formula  symmetry  system  method  remark  result
Sr2Pd2Bi3 intermetallic  C2/m, No. 12  (100) facet, t_film = 5.3 Å  r²SCAN+SOC  doubtful: it includes the strain energy of another functional's geometry  surface energy σ 0.44 J/m²
cesium lithium hafnium selenide (Cs2Li2HfSe4)  C222, No. 21  cesium-site barium, 1 out of 8  DFT (PBEsol)  -  ΔE_sub 0.37 eV
NiAu4Cu2 intermetallic  I4/mmm, No. 139  neutral nickel monovacancy, 28-atom host supercell  OFR2  doubtful: the average over energy may be far from the value at the Fermi level itself, and can even change the other way  electronic density of states near the Fermi level (within about 0.4 eV) 0.429 states/eV per atom
ordered Bi4Se2.5S0.5  C2/m, No. 12  -  rev-vdW-DF2  -  average nearest-neighbor distance around Se (CN = 3) 2.943 Å; average nearest-neighbor distance around S (CN = 3) 3.024 Å
zirconium telluride (Zr3Te)  P4/mmm, No. 123  tellurium-site sulfur, 1 out of 8  HSE06 hybrid DFT  -  ΔE_sub 0.09 eV
ZrIr4Sn6 intermetallic  -  (001) surface slab, ≈10-Å-thick layer, indices in the ordered crystal's lattice basis  DFT (PBEsol)  -  electronic density of states near the Fermi level (within about 0.2 eV) 0.496 states/eV per atom
La3Ga6Si5Ge  R3, No. 146  -  PET-OMat-S (machine-learned potential)  -  bulk elastic modulus 61 GPa
SnTeS4  Pmn2_1, No. 31  ultrathin sheet, layer number N = 1  HSE06+D3(BJ)  -  electron band mass 0.42 m0
LaIrNi2 intermetallic  R3m, No. 160  -  HSE06 hybrid DFT  -  electronic density of states near the Fermi level (within about 0.4 eV) 0.432 states/eV per atom
BaYBSe4  P2_1/m, No. 11  selenium-site chlorine (site 1 of 3), 1 out of 16  r2SCAN meta-GGA  -  net spin magnetic moment per cell 1 μ_B; largest single-site spin moment (m_max) 0.265 μ_B
Sc3Rh4Ga  R-3m  -  TASK  -  electronic density of states near the Fermi level (within about 0.4 eV) 0.303 states/eV per atom
ZnAl intermetallic  P4/nmm, No. 129  (100) facet, t_film = 12.7 Å  HSE06 hybrid DFT  doubtful: it includes the strain energy of another functional's geometry  surface energy σ 0.95 J/m²
α-tin monoxide  -  oxygen-site bromine, 1 out of 16  MACE-MPA-0 (machine-learned potential)  doubtful: it includes the strain energy of another functional's geometry  ΔE_sub 2.81 eV
Ni3Cu4 intermetallic  C2/m, No. 12  -  DFT (PBEsol)  -  minimum interatomic distance 2.452 Å
zirconium ruthenium telluride (Zr6RuTe2)  P-62m, No. 189  -  DFT-LDA  -  average volume per atom 20.7 Å3/atom
calcium scandium rhodium phosphide (Ca2ScRh7P3)  I-4m2, No. 119  neutral calcium monovacancy, 26-atom supercell, elemental reference states  HSE06 hybrid DFT  doubtful: it includes the strain energy of another functional's geometry  formation enthalpy 4.06 eV
lithium tungsten fluoride (Li2WF6)  P-31m, No. 162  neutral fluorine monovacancy, 27-atom supercell, elemental reference states  rVV10  doubtful: it includes the strain energy of another functional's geometry  formation enthalpy 5.98 eV
ordered Mg0.125Zn0.875O  Cm, No. 8  -  r²SCAN+rVV10  -  calculated width of the largest electronic gap close to EF 1.448 eV; calculated energy of the lowest unoccupied state relative to the highest occupied state 1.448 eV
FeSi2 (iron disilicide)  P4/mmm, No. 123  silicon-site titanium, 1 out of 16  DFT (PBEsol)  -  electronic density of states near the Fermi level (within about 0.4 eV) 0.436 states/eV per atom
(100)-oriented AuAsO4 surface  I-4, No. 82  t_film = 6.0 Å  HSE06 hybrid DFT  -  electron affinity (EA) 5.50 eV
Ti3Pt  Pm-3n  Zn substituting for Ti, 1 in 24  DFT (PBEsol)  -  electronic density of states near the Fermi level (within about 0.4 eV) 1.142 states/eV per atom
scandium titanium nitride (ScTi2N2)  Immm, No. 71  -  HSE06 hybrid DFT  -  electronic density of states near the Fermi level (within about 0.2 eV) 0.356 states/eV per atom
Rh3In intermetallic  I4/mmm, No. 139  indium-site thallium, 1 out of 8  r²SCAN+SOC  doubtful: it includes the strain energy of another functional's geometry  ΔE_sub 1.23 eV
Al5P2As3  C2  (100) surface, 13.3 Å film  HISS+SOC  -  ionization energy 5.52 eV
Y2Hf3Zn2 intermetallic  R3m, No. 160  zinc-site indium (next to 4 Hf, 4 Y and 3 Zn), 1 out of 8  r2SCAN meta-GGA  -  electronic density of states near the Fermi level (within about 0.4 eV) 0.667 states/eV per atom
francium niobium bromide (Fr2NbBr6)  Fm-3m, No. 225  (110) facet, t_film = 7.6 Å  r2SCAN meta-GGA  -  surface energy σ 0.11 J/m²
Pb5Sn2Se2Te5  Cm, No. 8  lead-site sodium (site 5 of 5), 1 out of 15  HSE06 hybrid DFT  -  calculated width of the largest electronic gap close to EF 0.794 eV; calculated energy of the lowest unoccupied state relative to the highest occupied state 0.000 eV
cesium bismuth fluoride (CsBi2F7)  Cmmm, No. 65  -  r2SCAN meta-GGA  -  mh* (harmonic average over directions) 0.820 m0
Ba4Sr3Ca2 intermetallic  C2/m, No. 12  -  r2SCAN meta-GGA  -  a-axis length 19.82 Å; unit-cell parameter b 6.869 Å; unit-cell parameter c 7.963 Å; calculated density 2.923 g/cm³; mean nearest-neighbour (NN) spacing 4.107 Å; ∠(a, c) of the conventional cell 110.8 °
hafnium zirconium niobium nitride (Hf2ZrNbN4)  R-3m, No. 166  (11-20) facet, t_film = 6.3 Å  PET-OMat-S (machine-learned potential)  -  surface energy σ 2.20 J/m²
CuMn2Sn2  Pmma  -  DFT-LDA  -  electronic density of states near the Fermi level (within about 0.4 eV) 0.743 states/eV per atom; electron spin polarization in an energy window around EF -14.79 %; largest single-site spin moment (m_max) 2.523 μ_B
CdAl4As4Se  R3m, No. 160  arsenic-site germanium (site 1 of 4), 1 out of 16  HSE06 hybrid DFT  doubtful: a missing or small moment may come from starting with too little spin, or none  calculated width of the largest electronic gap close to EF 1.572 eV; calculated energy of the lowest unoccupied state relative to the highest occupied state 0.000 eV; net spin magnetic moment per cell 0.000 μ_B; largest single-site spin moment (m_max) 0.000 μ_B